DFT results

vdW-DF-C09 gives LiIO3 [P63] (remark: doubtful: it includes the strain energy of another functional's geometry) a formation energy of -1.0 eV/atom. Experimentally, it has a formation enthalpy of -122.35 kcal/mol, or -1.0611 eV/atom (298 K). r2SCAN predicts that a two-dimensional crystal of ReMo4S9Te [Cm, no. 8] (1L) (remark: doubtful: it includes the strain energy of another functional's geometry) has a formation energy of -0.8 eV/atom. HSE06 predicts that Li2TlCl3 [Immm] has a formation energy of -1.6 eV/atom. PBEsol gives AuCsSe3 [C2/c, no. 15] a formation energy of -0.5 eV/atom.